ordered HgGeP0.5As1.5 [C2, No. 5] by PBEsol+D3(BJ) (remark: doubtful: it includes the strain energy of another functional's geometry) -> E_form 0.1 eV per atom
RbLi2BiCl6 [R-3, No. 148], Pb substituting for Bi, 1 in 4 by HSE06 -> calculated widest gap in the density of states around E_F 3.267 eV, calculated energy gap between occupied and unoccupied states 0.893 eV, net spin magnetization integrated over the cell 1 Bohr magnetons, maximum local spin moment 0.229 Bohr magnetons
MnCu2Ga [Fm-3m, No. 225] by PBEsol+DMFT -> long-time d-shell moment in the paramagnet (maximum over sites) 3.355 Bohr magnetons, largest unscreened (instantaneous) d-shell local moment 3.524 Bohr magnetons
BaPdAg2(11-20) surface [R-3m, No. 166], 6.9 Å film by r²SCAN -> average DOS within approximately ±0.2 eV of the Fermi level 0.550 states/eV per atom
Ti2Pt9Pd [P4/mmm], Ag substituting for Pt (site 2 of 4), 1 in 18 by HSE06 -> average DOS within approximately ±0.4 eV of the Fermi level 0.487 states/eV per atom
LaFe2Si(11-20) surface [R3m, No. 160], 3.9 Å film by HSE12s (remark: doubtful: it includes the strain energy of another functional's geometry) -> surface formation energy 1.2 J m⁻²
zirconium disilicide [C2/c, No. 15] by rMS-RPBEl -> average DOS within approximately ±0.4 eV of the Fermi level 0.268 states/eV per atom
BaMg2AgIn [I4mm, No. 107] by HSE06 -> E_form -0.3 eV per atom
IrNiO4(1 1 0) surface [I4_1md, No. 109], 8.8 Å film by PBEsol (remark: doubtful) -> maximum local spin moment 0.091 Bohr magnetons
ScBi2AlO6 [P2_1/c, No. 14], Si substituting for Bi, 1 in 8 by r²SCAN -> a-axis length 5.508 Å, unit-cell parameter b 5.672 Å, cell parameter along the c axis 9.736 Å, ⟨d⟩ from the doped site to its 8 NNs 2.268 Å, lattice volume change on a per-atom basis 2.838 %
Ti3FeS6 [P-31c, No. 163], neutral Fe-site vacancy, 40-atom cell, from the pure elements by PBEsol -> ΔE_f 0.9 eV
B20 NiSi [P213], Bi substituting for Si, 1 in 16 by HSE12 -> average DOS within approximately ±0.4 eV of the Fermi level 0.198 states/eV per atom